Task: estimate the r2SCAN result for the (111) surface plane of AgAs<sub>2</sub>Sm in Pnma, #62.
Answer: workfunction 4.1 eV

Q: What does r2SCAN give for the (001) surface of NdCoSi2 in Cmcm (no spin)?
A: The workfunction is 3.9 eV.

Q: What does r2SCAN give for the (331) surface plane of cubic Laves phase Ni<sub>2</sub>Y (no spin)?
A: The workfunction is 3.3 eV.

Task: estimate the r2SCAN result for the (211) surface of B2 LuZn in Pm-3m.
Answer: workfunction 3.5 eV

Task: estimate the r2SCAN result for the (110) surface plane of Al<sub>2</sub>CV<sub>3</sub> in P4<sub>1</sub>32, #213.
Answer: workfunction 4.3 eV

Task: estimate the r2SCAN result for the (114) surface plane of AsPd<sub>4</sub>Si in Pnma, #62.
Answer: workfunction 4.9 eV

Q: What does r2SCAN give for the (112) surface of TaGa in Cmcm?
A: The workfunction is 4.4 eV.

Task: estimate the r2SCAN result for the (112) surface plane of FeNiSi in Pnma, #62.
Answer: workfunction 4.8 eV

Task: estimate the r2SCAN result for the (103) surface plane of Ge<sub>2</sub>Ni<sub>2</sub>Sr in I4/mmm, #139 (no spin).
Answer: workfunction 3.5 eV

Q: What does r2SCAN give for the (001) surface of LaCCl in C2/m?
A: The workfunction is 4.5 eV.

Q: What does r2SCAN give for the (11-22) surface plane of Sb<sub>3</sub>Sc<sub>3</sub>Zr<sub>2</sub> in P6<sub>3</sub>/mcm, #193?
A: The workfunction is 3.5 eV.

Task: estimate the r2SCAN result for the (411) surface plane of PZr<sub>3</sub> in P4<sub>2</sub>/n, #86.
Answer: workfunction 3.7 eV

Task: estimate the r2SCAN result for the (10-10) surface plane of SbSc<sub>4</sub>Te<sub>3</sub> in P6<sub>3</sub>/mmc, #194.
Answer: workfunction 3.8 eV

Q: What does r2SCAN give for the (110) surface plane of GeTi in Pnma, #62?
A: The workfunction is 4.0 eV.

Task: estimate the r2SCAN result for the (201) surface plane of AlU<sub>2</sub> in C2/m, #12.
Answer: workfunction 3.5 eV

Q: What does r2SCAN give for the (111) surface plane of cubic Laves phase CaNi<sub>2</sub>?
A: The workfunction is 2.7 eV.